a-GaZnO (Ga:Zn = 1:1), Ga atom (bonded to 4 O; 3.51 Å from the defect) at interstitial H (charge -1; as H on metal; nearest metals Zn at 1.6 Å, Zn at 1.8 Å, Ga at 3.1 Å, Ga at 3.1 Å and Zn at 3.3 Å) | r²SCAN (remark: such values missed their lab check; a learned potential made the glass; usually not the lowest form at this charge) | C_Q (e²qQ/h) of ⁷¹Ga -17.4 MHz | asymmetry parameter of the nuclear quadrupole interaction 0.57